DFT results

GeHf2O8Ti (P2, no. 3) | PBE0 (remark: doubtful: it includes the strain energy of another functional's geometry) | energy of mixing from HfTiO4 and HfGeO4 in the P2/c structure -2.903 meV/atom